Simulation summary

MgGa$_{2}$GeN$_{4}$ (#82) | GLLB-SC | electron band mass 0.22 m0